Calculations on the gas-phase ion-pair formation e⁻ + Sc(OH)(OEt)2 → Sc(OH)(OEt)⁺ + OEt⁻ + e⁻ with r2SCAN-D4//ωB97X-D3(BJ) (remark: not checked against measurements) yield an E$_{th}$ (thermochemical, 0 K) of 8.86 eV.
When GaAs (F-43m) is measured, the defect level above the valence band is 171 meV (for Sn, acceptor, As site) and the defect level above the valence band is 171 meV (for Sn, acceptor). Calculations on a Sn$_\text{As}$ center in zinc blende GaAs in F$\bar{4}$3m, No. 216 with HSE (remark: spin-orbit coupling matters here, and is left out; a charge may not be stable; not checked against measurements) yield an E(0/−) - E$_{VBM}$ of 0.31 eV and an E$_{CBM}$ - E(0/−) of 1.04 eV.
With DD-PBE0 on HSE06 geometries, we obtain for Ti on Al's site next to interstitial H in wurtzite AlN in P63mc (charge -1, spin 1/2, about Cs symmetry, nucleus: Ti with 1 H at 1.73 Å and 4 N at 1.99 to 2.13 Å, part of the defect and with the most spin) (remark: transition-metal guests' couplings missed their lab check; the orbital term is left out, and may be large) a ⁴⁷Ti anisotropic hyperfine coupling b (A∥ = a + 2b) of -13.9 MHz.
With GGA-PBEsol, we obtain for the band of the umbrella of CH3 bonded to Si (3 modes per cell) at the reacting site before the step O-SiMe3* + SiH(NMe2)3 → O-SiH(NMe2)2* + SiMe3(NMe2) (earlier: SiMe3(NMe2) binds at O-H and loses NMe2 as HNMe2) on α-cristobalite SiO2(101) with 4.9 single silanols per nm² (1.6 nm² cell) (remark: such values missed their lab check in r2SCAN+rVV10) a harmonic vibrational frequency (intensity-weighted average) of 1216 1/cm.
Calculations on a Zn atom (bonded to 4 O at 1.94 to 2.03 Å) in amorphous gallium zinc oxide with an atomic Ga:Zn ratio of 1:5 (quenched, defect-free, sample ID 6) with LAK on r2SCAN geometries (remark: such values missed their lab check; a learned potential made the glass) yield a ⁶⁷Zn quadrupolar coupling constant C_Q of -16.8 MHz.
With harmonic transition-state theory on rev-vdW-DF2, we obtain for adsorbed AlH$_{3}$I → adsorbed AlH$_{3}$ + adsorbed I on θ-CuAl$_{2}$(101) with Al/Cu termination (remark: this method missed its lab check on barriers) a log10(k$_{f}$/s⁻¹) at 200 °C of 10.4, a log10(k$_{f}$/s⁻¹) at 300 °C of 10.7, a log10(k$_{f}$/s⁻¹) at 400 °C of 11.0 and a log10(k$_{rev}$/s⁻¹) at 300 °C, per site at unit coverages of 8.4.
Calculations on Al diffusion via vacancies in Pd$_{2}$Si in P$\bar{6}$2m, No. 189 (substitutional on the Pd site, paired with V_Pd) with optB86b-vdW on r2SCAN geometries (remark: not checked against measurements; activation energies built on it missed their lab check) yield a migration energy in the (001) plane of 1.16 eV, an upper bound on the migration barrier for three-dimensional diffusion of 1.52 eV and a highest transition-state energy among the impurity hops, referenced to the ground-state impurity–vacancy complex of 0.47 eV.
With rev-vdW-DF2, we obtain for substitutional Sc at the Ta site 0.8 Å below the Si-terminated TaSi$_{2}$(10$\bar{1}$2) surface (remark: this method missed its lab check on pure metals) a substitutional energy of Sc at the Ta site (μ_Sc and μ_Ta from the pure solids) of -0.42 eV and a ΔE$_{seg}$ (this site minus the equivalent site at 4.2 Å depth) of -0.74 eV.
With LAK on r2SCAN geometries, we obtain for an In atom (bonded to 5 O at 2.05 to 2.31 Å) in amorphous multicomponent oxide with In, Ga and Zn cations in a mole ratio of 5:1:6 (quenched, defect-free, sample ID 5) (remark: such values missed their lab check, which had only other elements; a learned potential made the glass) a C_Q(¹¹⁵In) of -230 MHz.
With transition-state theory with Eckart tunneling on CCSD(T)//ωB97X-D3(BJ), we obtain for the gas-phase oxidative addition Ru(CH3)Cp(CO) + H2O → RuH(CH3)Cp(OH)(CO) (remark: the same calculation in ωB97M-V missed its lab check on rates; may be far slower at low pressure; its basis overbinds saddles with such heavy atoms, so the barrier is probably too low) a log10 k at 100 °C (high-pressure limit, k in cm³ molecule⁻¹ s⁻¹) of -19.2, a log10 k at 200 °C (high-pressure limit, k in cm³ molecule⁻¹ s⁻¹) of -18.1, a log10 k at 300 °C (high-pressure limit, k in cm³ molecule⁻¹ s⁻¹) of -17.4 and a log10 k at 400 °C (high-pressure limit, k in cm³ molecule⁻¹ s⁻¹) of -16.8.
With HSE, we obtain for a Sc$_\text{Al}$ center in zinc blende AlAs in F$\bar{4}$3m, No. 216 (minimum-energy configuration at every charge state) (remark: not checked against measurements) a relaxation volume ΔV$_{rel}$ of the 0 charge state of 10.9 Å^3, a strain derivative of the formation energy in charge state 0 under tensile biaxial strain in the (001) plane of -54 meV/% and a ∂E$_{form}$/∂ε for [110] uniaxial loading with free lateral relaxation, tensile strain positive, charge 0 of -26 meV/%.
Calculations on an ordered alloy with Ge substituting for 1 of 16 Cu atoms in Cu in Fm$\bar{3}$m, No. 225 (Cu$_{15}$Ge, no net charge, symmetry Im-3m, stretched along [110], other stresses zero) with r²SCAN yield a transverse strain ε_[001] under an applied tensile strain of 8.8% of -8.8 % and a transverse strain ε_[001] under an applied tensile strain of 10% of -10.5 %.